La3Ni2Pt13 (P6/mmm) was studied in r²SCAN+SOC, where its orbital moments (spins along c, Ni) equals 0.018 μB and its orbital moments (spins along a, Ni) equals 0.003 μB.

Ge3La2Ni4Zn (P-4m2) was studied in r²SCAN, where its interband ε2 (0.5 eV) equals 83, its interband ε2 (0.75 eV) equals 37, its interband ε2 (1 eV) equals 23, its interband ε2 (1.25 eV) equals 19, its interband ε2 (1.5 eV) equals 17 and its interband ε2 (2 eV) equals 15.

Within r²SCAN+rVV10, Br6Fr2LiSb (Fm-3m) is found to have an electron effective mass of 0.52 m_e.

Hf2RhTi (P4/mmm) was studied in r²SCAN, where its resistivity times mean free path along worst axis equals 37.5 ×10⁻¹⁶ Ω m².

Within r²SCAN, CLa3Tl (Pm-3m) is found to have a unscreened plasma energy of free electrons of 2.23 eV, a lowest plasmon of 7.18 eV, a sunlight absorbed by an opaque piece of 50 %, a daylight through a 10 nm film of 29 % and a mean interband ε2 from 800 to 2500 nm of 24.

Within r²SCAN, AlZn2Zr3 (Cmmm) is found to have a permittivity at 633 nm (ε1) of 1.3 and a permittivity at 633 nm (ε2) of 26.

Hf3Al7 (C2/m) was studied in r²SCAN, where its absorption of a small sphere in water (400 to 700 nm) equals 12 μm²/μm³ and its absorption of a small sphere in water (700 to 1350 nm) equals 4.7 μm²/μm³.

AsPS2Sc4 (P2/m) was studied in r²SCAN, where its elastic constant (C44) equals 80.7 GPa, its elastic constant (C55) equals 79.9 GPa, its elastic constant (C66) equals 68.2 GPa, its elastic constant (C15) equals -19.9 GPa, its elastic constant (C25) equals 18.2 GPa and its elastic constant (C35) equals 0.1 GPa.